Compound	Symmetry	Case	Functional	Remark	Density of states N(E) averaged over approximately EF ± 0.4 eV [states/eV per atom]
HfTaS₂Te₂	P3m1, no. 156	neutral Taᵢ center, 24 atoms/cell	r2SCAN+rVV10	-	0.345
Hf₅Co₂Sb	Fmmm, no. 69	Mo_Hf center (3-fold site), 1 out of 20	TM	-	0.968
HfTaSe₂Te₂	P1̄, no. 2	neutral V_Te center (next to 1 Hf and 2 Ta), 24 atoms/cell	r2SCAN+D3(BJ)	-	0.387
BaLaAl2O6	Fm-3m	K substituting for La, 1 in 4	DFT-r2SCAN	doubtful: the average over energy may be far from the value at the Fermi level itself, and can even change the other way	0.701
YbH2O2Cl	P21/m	Se substituting for Cl, 1 in 4	DFT-r2SCAN	doubtful	2.296
Al3Te4	C2/m	-	r2SCAN+D3(BJ)	-	0.200
Mg₃Au₄Sn	Im3̄m, no. 229	-	DFT-r2SCAN	-	0.268
Mg₄La₂PtCu	Amm2, no. 38	-	LAK	-	0.525